Compound & Symmetry & System & Functional & Remark & Result \\
\hline
zincblende indium phosphide & - & pair made of a C atom occupying a P lattice site and the P vacancy (CP–VP), net charge 0 e & r2SCAN meta-GGA & such values missed their lab check, which had only other elements; one k-point can split like atoms by about 0.3 eV & initial-state In 3d core-level binding energy shift relative to the pristine crystal for an atom 1.6 Å from the defect center 0.30 eV; initial-state In 3d core-level binding energy shift relative to the pristine crystal for an atom 3.0 Å from the defect center -0.23 eV; indium 3d initial-state core-level shift (CLS) in binding energy with respect to the pristine crystal, for the one atom with the lower value among 2 inequivalent types 3.1 Å from the center of the defect -0.16 eV; In 3d BE(defective) − BE(pristine), initial state only, single atom, higher-valued of 2 kinds of site at 3.1 Å from the defect centre 0.44 eV; initial-state P 2p core-level binding energy shift relative to the pristine crystal for an atom 3.4 Å from the defect center 0.06 eV; initial-state In 3d core-level binding energy shift relative to the pristine crystal for an atom 3.5 Å from the defect center 0.66 eV \\
bixbyite In2O3 & Ia-3 & Hf on In's site next to N on O's site, charge 0, on the In site with 6 O at 2.13 to 2.23 Å & r2SCAN meta-GGA & such values missed their lab check, which had only other elements & In 3d binding-energy shift from the defect-free crystal in the initial-state approximation (average of 2 atoms 2.6 Å from the defect center) -0.14 eV; initial-state In 3d core-level binding energy shift relative to the pristine crystal for an atom 2.9 Å from the defect center -0.20 eV; initial-state In 3d core-level binding energy shift relative to the pristine crystal for an atom 3.5 Å from the defect center 0.05 eV; initial-state In 3d core-level binding energy shift relative to the pristine crystal for an atom 3.8 Å from the defect center 0.07 eV; initial-state In 3d core-level binding energy shift relative to the pristine crystal for an atom 5.1 Å from the defect center -0.12 eV \\